Computed values

AlCuPdZr in F-43m by PET-MAD-S 1.6 (machine-learned potential) => formation energy from the elements -0.62 eV/atom
IrPt2 in P-3m1 by DFT (PBEsol) => mean atomic volume 14.7 Å³/atom
AgAsO3 in C2/m by PBEsol+D3(BJ) (remark: doubtful: it includes the strain energy of another functional's geometry) => formation energy from the elements -0.94 eV/atom
AuCuIrTi in Pmmm by PET-OMAD-S (machine-learned potential) (remark: without LO-TO splitting) => highest Γ-point phonon frequency 229 cm⁻¹